Computed values

* α-cristobalite SiO2(101) with 4.9 single silanols per nm², etch step (*O)2Si(OH)2 + H2O(g) + H2O(g) → (*O)Si(OH)3 + *OH + H2O(g) (H2O breaking the Si-O back bond, with a second H2O as the proton's relay; once the site has reacted with 1 H2O), 1.63 nm² cell: RPBE//r2SCAN+rVV10 (remark: not checked against measurements) combined adsorption energy of the two reactant molecules before reaction (negative = exothermic) -0.70 eV, energy of the separated products relative to the separated reactants 0.26 eV, best-site net reaction energy including product desorption, relative to the separated reactants 0.16 eV, E(adsorbed products) − E(separated reactants) -0.01 eV, ΔE_des of the gaseous product 0.28 eV